Computed values

crystal & symmetry & functional & result \\
\hline
orthorhombic Cu4Sc2S5 & Cmc21 & r2SCAN & calculated Eg (direct) 1.02 eV \\
Ca2Mn3O8 & C2/m & HSE06 & calculated Eg (direct) 3.57 eV \\
orthorhombic InTeCl & Pnnm & HSE06 & calculated Eg (direct) 2.57 eV; calculated fundamental gap including spin–orbit effects 2.32 eV \\
double perovskite Ba2CdWO6 & Fm-3m & PBE0 & calculated Eg (direct) 5.56 eV; mass per unit volume 7.60 g/cm3; E_hull (compound itself excluded from the hull) -28 meV per atom \\